Simulation summary

At the PBEsol level, CaMgS2 [P4/mmm] (+1.2% biaxial strain in the (001) plane) shows a calculated band gap E_g of 2.14 eV.
According to MACE-MPA-0 (machine-learned potential), Mg3Sc4Al [P4/mmm] (remark: without LO-TO splitting) has a top zone-centre optical mode of 263 1/cm.
At the r²SCAN level, tetragonal Mg₃Cd₂O₅ [#139] shows a lowest optical phonon frequency at Γ (imaginary shown as negative) of 78.54 1/cm, a Tr(κ_L)/3 at room temperature of 6.184 W/m-K, a κ_ph(300 K) perpendicular to the c axis of 7.095 W/m-K and a lattice thermal conductivity (κ_xx + κ_yy + κ_zz)/3 at room temperature with one isotope per element of 6.252 W/m-K.
At the r²SCAN level, monoclinic CsKLi₂Sn₂S₄ [#8] shows an average bond length from K to its 8 closest atoms of 3.465 angstrom and an average bond length from Cs to its 8 closest atoms of 3.678 angstrom.